Task: estimate the ωB97X-D3(BJ) result for gaseous IrI3⁺ (quartet, cation of: iridium triiodide) (remark: a ground state's spin is unsure).
Answer: minimum Ir–I distance between central atom and ligand 2.403 Å, largest Ir–I separation between centre and ligand 2.437 Å, smallest angle between two Ir–I bonds at the same Ir atom 108 ° and widest I–Ir–I angle 144 °

Q: What does PBE0-D3(BJ) give for gaseous IrI4?
A: The shortest Ir-I distance, centre to ligand is 2.498 Å, the longest center-to-ligand Ir-I distance is 2.526 Å, the intrinsic atomic orbital charge on the central Ir is 0.45 e and the net atomic charge of the central iridium atom by Bader partitioning is 0.23 e.